NdNi2In in Pmma was studied in DFT-r2SCAN, where its temperature coefficient of resistivity at 300 K equals 0.35 % per K, its volume resistivity at 77 K equals 4.6 uOhm cm, its resistivity of a 8 nm nanowire along the most favorable of the three axes at 300 K equals 34 uOhm cm, its current-weighted carrier mean free path ℓ (300 K) equals 7.4 nm, its transport relaxation time τtr (Drude model, 300 K) equals 14 fs and its electronic heat conductivity λe at 300 K by the Wiedemann–Franz–Lorenz law equals 30 W/m-K. Within PBEsol + spin-orbit coupling, CuPt2Sr2 in Immm, orthorhombic is found to have a temperature coefficient of resistivity at 300 K of 0.34 % per K, a volume resistivity at 77 K of 3.4 uOhm cm, a resistivity of a 8 nm nanowire along the most favorable of the three axes at 300 K of 25 uOhm cm, a current-weighted carrier mean free path ℓ (300 K) of 13 nm, a transport relaxation time τtr (Drude model, 300 K) of 20 fs and an electronic heat conductivity λe at 300 K by the Wiedemann–Franz–Lorenz law of 44 W/m-K. BaMgAgGe2 in I-4m2 was studied in DFT-r2SCAN, where its temperature coefficient of resistivity at 300 K equals 0.36 % per K, its volume resistivity at 77 K equals 3.2 uOhm cm, its resistivity of a 8 nm nanowire along the most favorable of the three axes at 300 K equals 40 uOhm cm, its current-weighted carrier mean free path ℓ (300 K) equals 13 nm, its transport relaxation time τtr (Drude model, 300 K) equals 17 fs and its electronic heat conductivity λe at 300 K by the Wiedemann–Franz–Lorenz law equals 40 W/m-K. Al2NiSc in Cmcm, orthorhombic was studied in DFT-r2SCAN, where its temperature coefficient of resistivity at 300 K equals 0.39 % per K, its volume resistivity at 77 K equals 1.8 uOhm cm, its resistivity of a 8 nm nanowire along the most favorable of the three axes at 300 K equals 21 uOhm cm, its current-weighted carrier mean free path ℓ (300 K) equals 10 nm, its transport relaxation time τtr (Drude model, 300 K) equals 17 fs and its electronic heat conductivity λe at 300 K by the Wiedemann–Franz–Lorenz law equals 43 W/m-K.